crystal; space group; case; method; remark; result
Nb5Mo4Fe; P4/mmm; -; HISS; -; theoretical Eg 0.00 eV
(010)-oriented V5Cu surface; Cmmm; 18.0 Å slab; r²SCAN+rVV10; -; vacuum work function 4.91 eV
CaCu2P2; P4/nmm; (100) surface, 6.0 Å film; BEEF-vdW; -; vacuum work function 4.54 eV
ordered Hf0.5Ti0.5Rh3; P4/mmm; V_Hf[0] center, 32 atoms per supercell, pure elements as reference; SOGGA11; doubtful: it includes the strain energy of another functional's geometry; formation enthalpy 4.98 eV
NbVB; I4/mmm; -; PBEsol; -; density of states within about 0.4 eV of the Fermi energy 0.459 states/eV per atom
FrLuSe2; R-3m; -; r²SCAN; -; atomic volume 32.1 Å³ per atom
ordered Ba0.8Ca0.2Te; R-3m; -; PET-OMat-S (machine-learned potential); -; lowest ω_opt(Γ) (< 0 if imaginary) 33.22 cm⁻¹
CeIr2Sn2; P4/nmm; -; PBEsol+SOC; -; "density of states within about 0.2 eV of the Fermi energy 1.567 states/eV per atom; maximum atom-resolved spin moment 0.525 μB; max. abs. orbital moment on a single atom 0.511 μB"